Computed values

At the r²SCAN level, a Ga atom (neighbours O at 1.81, 1.81, 1.84 and 1.87 Å; nearest metal Zn at 2.98 Å; 5.05 Å from the defect) at an O vacancy holding one H (charge 0; as H on metal; the missing O was bonded to 1 In, 1 Ga and 2 Zn; nearest metals Ga at 2.0 Å, Zn at 2.2 Å, In at 2.3 Å, Zn at 2.4 Å and In at 3.5 Å) in amorphous InGaZnO4 (remark: a learned potential made the glass; it may ionize in a larger cell; this form is never the stable one in HSE06) shows a net s spin on the atom (in its PAW sphere) of 0.005 electrons, a net p spin on the atom (in its PAW sphere) of 0.003 electrons and a net d spin on the atom (in its PAW sphere) of 0.001 electrons.

According to LAK on r2SCAN geometries, a Zn atom (neighbours O at 1.97, 2.00 and 2.01 Å; nearest metal Ga at 2.65 Å; 1.93 Å from the defect) at an O vacancy with one H 4.2 Å away (charge 0; as H on metal; the missing O was bonded to 2 In and 1 Ga; the metals nearest to the vacant site are Ga at 1.9 Å, Zn at 1.9 Å, Zn at 2.3 Å, In at 3.1 Å and Ga at 3.8 Å) in amorphous In-Ga-Zn oxide (In:Ga:Zn = 1:3:2) (remark: a learned potential made the glass; this form is never the stable one in HSE06) has a net s spin on the atom (in its PAW sphere) of 0.051 electrons, a net p spin on the atom (in its PAW sphere) of 0.043 electrons and a net d spin on the atom (in its PAW sphere) of 0.004 electrons.

According to r²SCAN, an In atom (neighbours O at 2.05, 2.14, 2.15 and 2.22 Å; nearest metal Zn at 2.91 Å; 2.17 Å from the defect) with the most spin in its sphere at an O vacancy with one H 3.1 Å away (charge 0; as H on metal; the missing O was bonded to 3 In and 1 Zn; the metals nearest to the vacant site are In at 1.8 Å, In at 2.2 Å, In at 2.2 Å, In at 3.4 Å and In at 3.5 Å) in amorphous ternary oxide containing indium and zinc in a mole ratio of 2 to 1 (remark: a learned potential made the glass; the structure isn't a minimum in HSE06; this form is never the stable one in HSE06) has a net s spin on the atom (in its PAW sphere) of 0.033 electrons, a net p spin on the atom (in its PAW sphere) of 0.065 electrons and a net d spin on the atom (in its PAW sphere) of 0.011 electrons.

At the r²SCAN level, an In atom (neighbours O at 2.08, 2.13, 2.16, 2.17 and 2.19 Å; nearest metal Ga at 3.07 Å; 2.22 Å from the defect) at an O vacancy with one H 3.3 Å away (charge 0; as H on metal; the missing O was bonded to 1 In, 1 Ga and 1 Zn; the metals nearest to the vacant site are In at 1.7 Å, Zn at 2.1 Å, In at 2.2 Å, Ga at 3.4 Å and In at 3.5 Å) in amorphous In-Ga-Zn-O (In:Ga:Zn = 2:1:2) (remark: a learned potential made the glass; this form is never the stable one in HSE06) shows a net s spin on the atom (in its PAW sphere) of 0.011 electrons, a net p spin on the atom (in its PAW sphere) of 0.016 electrons and a net d spin on the atom (in its PAW sphere) of 0.009 electrons.